First-principles data

1. hydroxylated α-cristobalite SiO2(101) with 4.9 single silanols per nm², reaction Zn-O-H* + Hf(NMe2)4 → Zn-O-Hf(NMe2)3* + HNMe2 (next cycle's ligand exchange; following O-H* + ZnMe2 → O-ZnMe* + CH4 and then O-ZnMe* + H2O → O-Zn(OH)* + CH4; the grafted Zn is bonded to one O and one OH of the surface), 1.63 nm² cell: RPBE//r2SCAN+rVV10 (remark: r2SCAN+rVV10 missed its lab check on barriers; a barrierless path may exist; a lower path may exist) surface reaction barrier from the adsorbed reactant, E_act 0.31 eV, saddle-point energy relative to the separated reactants 0.11 eV, reverse barrier from the adsorbed products 1.23 eV, overall reaction barrier, maximum energy rise from any state to a subsequent state, including product desorption 0.31 eV
2. strained Si0.5Ge0.5(001)-(2×1):H, lattice-matched in plane to Si (−2.0%), with the reaction site excluded from the H coverage, reaction Cl* + H* → HCl(g) (recombinative desorption) at the two atoms of one dimer (Ge-Cl and Ge-H), 2.36 nm² cell: rev-vdW-DF2//r2SCAN+rVV10 (remark: r2SCAN+rVV10 missed its lab check on barriers; one random arrangement of the alloy) ΔE‡ 1.53 eV, reverse barrier from the adsorbed products 0.05 eV, overall reaction barrier, maximum energy rise from any state to a subsequent state, including product desorption 1.72 eV
3. (2×1)-reconstructed Si(100) surface with each dimer atom capped by a single Cl, etch step (*Si)2(*SiCl)SiCl + Br2(g) → (*Si)2SiBrCl + *SiBrCl (Br2 breaking the Si-Si dimer bond), 1.18 nm² cell: RPBE//r2SCAN+rVV10 (remark: r2SCAN+rVV10 missed its lab check on barriers; a lower path may exist) E(TS) − E(adsorbed reactants) 1.23 eV, relative TS energy (separated reactants = 0) 1.35 eV, largest energy rise from any state to a later one on the reaction profile (overall barrier) 1.55 eV
4. borosilicate glass with four B to 15 Si (modelled as Si30B8O72), reaction B-O + NH3 → B-NH2 + H-O of one molecule with one B-O bond, at the bond with the lowest transition state found: r2SCAN on r2SCAN+rVV10 geometries (remark: barely checked against measurements; the glass is a bond-switching model; probably about 0.2 eV too low, to judge by coupled cluster on molecules) ΔE‡ relative to the molecule's lowest minimum beside the bond 1.35 eV
5. clean (110) facet of Mo, reaction MoOCl4 → MoOCl3* + Cl* at a full inhibitor layer of acetylacetone (enol) (bound by Hacac → C5H7O2* + ½ H2; 3.3 per nm²), 1.54 nm² cell: optB88-vdW//r2SCAN+rVV10 (remark: not checked against measurements; an unconfirmed saddle; the adsorbed precursor is ionized, so this holds only at about one per cell) ETS − EIS, with the adsorbed state as initial state (IS) 1.05 eV
6. bare amorphous HfO2, etch step CHF3(g) → CF2 (near the surface, with no covalent bond to it) + F (on 1 Hf) + H (on 1 O) (CHF3 breaking its C-F bond), 1.19 nm² cell: HSE06-D3(BJ)//r2SCAN+rVV10 (remark: not checked against measurements; one patch of a glass that a learned potential made) forward activation barrier starting from the adsorbed reactant 0.64 eV, transition-state energy vs. reactants at infinite separation -0.12 eV, Eb,rev 0.35 eV
7. hydroxyl-terminated α-Al2O3(0001), 15.3 bridging OH per nm², reaction O-AlEt2* + H2O → O-AlEt(OH)* + C2H6 (co-reactant's ligand exchange; following O-H* + AlEt3 → O-AlEt2* + C2H6; the grafted Al is bonded to one O and one OH of the surface), 1.37 nm² cell: r2SCAN+rVV10 (remark: this method missed its lab check on barriers) surface reaction barrier from the adsorbed reactant, E_act 0.65 eV, saddle-point energy relative to the separated reactants -0.05 eV, reverse barrier from the adsorbed products 2.06 eV
8. pristine TiN(100), reaction SiMe3Cl → SiC3H9* + Cl* (SiMe3Cl = chlorotrimethylsilane), 1.16 nm² cell: RPBE//r2SCAN+rVV10 (remark: r2SCAN+rVV10 missed its lab check on barriers; its electronic state is in doubt) ETS − EIS, with the adsorbed state as initial state (IS) 1.47 eV, ETS − E(separated reactants) 1.84 eV
9. amorphous TiO2 with 4.1 OH/nm², reaction O-H* + Ru(EtCp)(dmpd) → O-Ru(dmpd)* + EtCpH (Ru(EtCp)(dmpd) = (2,4-dimethylpentadienyl)(ethylcyclopentadienyl)ruthenium), 1.46 nm² cell: optB88-vdW//r2SCAN+rVV10 (remark: r2SCAN+rVV10 missed its lab check on barriers; one patch of a glass that a learned potential made) ETS − EIS, with the adsorbed state as initial state (IS) 1.49 eV, ETS − E(separated reactants) -0.18 eV
10. amorphous Si3N4 surface with 4.3 NH2 nm⁻² and 4.3 NH nm⁻², reaction HexSH → C6H13S* + H* (by S-H scission, opening one of the surface's Si-N bonds; HexSH = hexanethiol), 1.16 nm² cell: rev-vdW-DF2//r2SCAN+rVV10 (remark: r2SCAN+rVV10 missed its lab check on barriers; its edge-sharing tetrahedra may be unusually reactive; one patch of a glass that a learned potential made; the slab has a lower form) ETS − EIS, with the adsorbed state as initial state (IS) 0.70 eV, ETS − E(separated reactants) -0.10 eV
11. amorphous InGaZnO4 with 6.9 OH/nm², reaction O-MoO2Cl* + H2O → O-MoO2(OH)* + HCl (co-reactant's ligand exchange; following O-H* + MoO2Cl2 → O-MoO2Cl* + HCl; the grafted Mo is bonded to one O and one OH of the surface), 1.16 nm² cell: HSE06-D3(BJ)//r2SCAN+rVV10 (remark: r2SCAN+rVV10 missed its lab check on barriers; a higher saddle may lie on the way; no saddle was found; one patch of a glass that a learned potential made; the barrier may be largely the molecule's release from another site) surface reaction barrier from the adsorbed reactant, E_act 1.53 eV
12. otherwise H-covered Ge(111), reaction Br* + H* → HBr(g) (recombinative desorption) at two neighbouring top atoms (Ge-Br and Ge-H), 1.25 nm² cell: rev-vdW-DF2//r2SCAN+rVV10 (remark: r2SCAN+rVV10 missed its lab check on barriers; no saddle was found) ΔE‡ 2.13 eV
13. hydroxylated bixbyite In2O3(111) with 3.4 bridging OH/nm², reaction O-H* + ZnMe2 → O-ZnMe* + CH4 (first ligand exchange), 1.78 nm² cell: r2SCAN+rVV10 (remark: this method missed its lab check on barriers) activation energy from an intermediate 0.85 eV, saddle-point energy relative to the separated reactants -0.28 eV, reverse barrier from the adsorbed products 0.80 eV, overall reaction barrier, maximum energy rise from any state to a subsequent state, including product desorption 0.85 eV